First-principles data

formula; space group; case; theory; cell volume per atom [A^3/atom]
GeSi3O8; Cmmm; -0.5% biaxial strain in the (001) plane; PBEsol; 8.2